Calculated properties

SnHfO4 (#65), temperature: 300 / Boltzmann equation in the hybrid HSE06 / mean phonon thermal conductivity at 300 K from Boltzmann transport with the HSE06 hybrid functional 33.70 W m⁻¹ K⁻¹ / HSE06-BTE phonon thermal conductivity at 300 K, minimised over all directions 25.38 W m⁻¹ K⁻¹ / HSE06 Boltzmann-transport lattice thermal conductivity anisotropy (highest/lowest direction) at 300 K 1.88 / mean ratio of phonon linewidth to phonon frequency at 300 K from the Boltzmann equation with HSE06 force constants 1.02 % / κ_C/(κ_P + κ_C) at 300 K (phonon BTE, HSE06) 1.04 %
SrSe3 (P-421m), temperature: 300 / Boltzmann equation in the hybrid HSE06 / mean phonon thermal conductivity at 300 K from Boltzmann transport with the HSE06 hybrid functional 0.81 W m⁻¹ K⁻¹ / HSE06-BTE phonon thermal conductivity at 300 K, minimised over all directions 0.79 W m⁻¹ K⁻¹ / HSE06 Boltzmann-transport lattice thermal conductivity anisotropy (highest/lowest direction) at 300 K 1.04 / mean ratio of phonon linewidth to phonon frequency at 300 K from the Boltzmann equation with HSE06 force constants 4.48 % / κ_C/(κ_P + κ_C) at 300 K (phonon BTE, HSE06) 15.63 %
yttrium orthoscandate (#185), temperature: 300 / Boltzmann equation in the hybrid HSE06 / mean phonon thermal conductivity at 300 K from Boltzmann transport with the HSE06 hybrid functional 10.83 W m⁻¹ K⁻¹ / HSE06-BTE phonon thermal conductivity at 300 K, minimised over all directions 10.44 W m⁻¹ K⁻¹ / HSE06 Boltzmann-transport lattice thermal conductivity anisotropy (highest/lowest direction) at 300 K 1.06 / mean ratio of phonon linewidth to phonon frequency at 300 K from the Boltzmann equation with HSE06 force constants 1.85 % / κ_C/(κ_P + κ_C) at 300 K (phonon BTE, HSE06) 7.13 %; vs observed: YScO3 (cubic sesquioxide, Ia-3): thermal conductivity = 4.1 W/(m K) (single crystal, undoped)
Si3P4 (C2/m), temperature: 300 / Boltzmann equation in the hybrid HSE06 / mean phonon thermal conductivity at 300 K from Boltzmann transport with the HSE06 hybrid functional 25.60 W m⁻¹ K⁻¹ / κ_L along the lowest-κ_L direction (HSE06, 300 K) 1.57 W m⁻¹ K⁻¹ / ratio of the largest to the smallest principal lattice thermal conductivity at 300 K calculated with the HSE06 hybrid functional 35.6 / mean phonon Γ/ω (HSE06, 300 K) 0.4 % / κ_C/(κ_P + κ_C) at 300 K (phonon BTE, HSE06) 0.70 %
phenakite (beryllium orthosilicate), temperature: 300 / Boltzmann equation in the hybrid HSE06 / mean phonon thermal conductivity at 300 K from Boltzmann transport with the HSE06 hybrid functional 61.24 W m⁻¹ K⁻¹ / HSE06-BTE phonon thermal conductivity at 300 K, minimised over all directions 51.14 W m⁻¹ K⁻¹ / HSE06 Boltzmann-transport lattice thermal conductivity anisotropy (highest/lowest direction) at 300 K 1.59 / mean ratio of phonon linewidth to phonon frequency at 300 K from the Boltzmann equation with HSE06 force constants 0.31 % / κ_C/(κ_P + κ_C) at 300 K (phonon BTE, HSE06) 1.34 %
InCsSi7Te12 (#1), temperature: 300 / Boltzmann equation in the hybrid HSE06 / mean phonon thermal conductivity at 300 K from Boltzmann transport with the HSE06 hybrid functional 0.17 W m⁻¹ K⁻¹ / HSE06-BTE phonon thermal conductivity at 300 K, minimised over all directions 0.16 W m⁻¹ K⁻¹ / HSE06 Boltzmann-transport lattice thermal conductivity anisotropy (highest/lowest direction) at 300 K 1.15 / mean ratio of phonon linewidth to phonon frequency at 300 K from the Boltzmann equation with HSE06 force constants 5.09 % / κ_C/(κ_P + κ_C) at 300 K (phonon BTE, HSE06) 48.26 %
SnCdCs2Te4 (#121), temperature: 300 / Boltzmann equation in the hybrid HSE06 / mean phonon thermal conductivity at 300 K from Boltzmann transport with the HSE06 hybrid functional 0.60 W m⁻¹ K⁻¹ / HSE06-BTE phonon thermal conductivity at 300 K, minimised over all directions 0.36 W m⁻¹ K⁻¹ / HSE06 Boltzmann-transport lattice thermal conductivity anisotropy (highest/lowest direction) at 300 K 3.06 / mean ratio of phonon linewidth to phonon frequency at 300 K from the Boltzmann equation with HSE06 force constants 3.73 % / κ_C/(κ_P + κ_C) at 300 K (phonon BTE, HSE06) 12.31 %
scandium orthoaluminate perovskite (#62), temperature: 300, grain: 20 / Boltzmann equation in the hybrid HSE06 / mean phonon thermal conductivity at 300 K from Boltzmann transport with the HSE06 hybrid functional 10.90 W m⁻¹ K⁻¹ / HSE06-BTE phonon thermal conductivity at 300 K, minimised over all directions 10.14 W m⁻¹ K⁻¹ / HSE06 Boltzmann-transport lattice thermal conductivity anisotropy (highest/lowest direction) at 300 K 1.16 / mean ratio of phonon linewidth to phonon frequency at 300 K from the Boltzmann equation with HSE06 force constants 1.30 % / κ_C/(κ_P + κ_C) at 300 K (phonon BTE, HSE06) 6.20 % / directionally averaged HSE06 κ_L at 300 K with 20 nm grains 4.9 W m⁻¹ K⁻¹